DFT results

compound, space group, theory, remark, magnetic moment [μB per atom], experimental value
PrMnSiH, P4/nmm, r2SCAN, 4f moments left out, 0.00, -
ScNi2, Fd-3m, r2SCAN, -, 0.00, -
O4 Si1 V2, Fd-3m, r2SCAN, -, 0.00, -
CaMnSi, P4/nmm, r2SCAN, -, 0.00, -
Co1 F1 La1 O2, Pnma, r2SCAN, -, 0.00, -
Ba8 H2 O1 Sb4, I4/mmm, r2SCAN+rVV10, -, 0.00, -
Co1 La1 Mn1 O6, P312, r2SCAN+U, the magnetic order is undecided, 0.11, -
Mn1 Si1 Y1, P4/nmm, r2SCAN, -, 0.00, -
La1 Mn1 O1 Sb1, P4/nmm, r2SCAN+rVV10, -, 0.00, -
Mn3O4, I41/amd, r2SCAN+U, -, 0.00, saturation moment per atom 0.264 μB (body-centred tetragonal)
Br1 C1 Sc2, R3m, r2SCAN, -, 0.12, -
scacchite (MnCl2), -, r2SCAN+U+rVV10, -, 0.00, -
Be3 Co13 Mn2 Si2, I4/mmm, r2SCAN, -, 1.24, -
BaFeN2, I-42d, r2SCAN, -, 0.00, -
Br2 Co15 Th2, P-3, r2SCAN, the magnetic order is undecided, 1.38, -
As1 Mn1 Ni1, P4_2/mmc, r2SCAN, the magnetic order is undecided, 1.30, -